Simulation summary

* monoclinic hafnium(IV) oxide, (C_O + C_O) complex, q = -1, at one 4-coordinate O site and one 3-coordinate O site, point group C1: r²SCAN bond length C-C (at the defect) 1.475 Å, net spin moment 1 μB
* 4H-SiC (space group P63mc), Ga on Si's site next to interstitial C, 4H polytype, charge -1, Cs symmetry: PBEsol at r2SCAN's lattice bond length C-C (at the defect) 1.352 Å
* monoclinic gallium sesquioxide, (C_O + C_O) complex, C1-symmetric defect at the 3-fold O site, q = +2: RPBE at r2SCAN's lattice bond length C-C (at the defect) 1.258 Å